Calculated properties

[optB88-vdW//rev-vdW-DF2] adlayer of acac on Si-terminated CoSi2(111), 1.49 nm² cell, acac: acetylacetonate (remark: not checked against measurements; the surface itself rearranges; a forced packing, past saturation): coverage-dependent average formation energy per adsorbate, θ = 6.1 nm⁻², relative to CH4, H2O and H2 in the gas phase = 5.53 eV